1. alpha-alumina, C–Zn complex (C$_{Al}$–Zn$_{Al}$), q = +2, point group C1: PBEsol at r²SCAN's lattice mean distance from C to 3 O neighbours (for the defect's C) 1.300 Å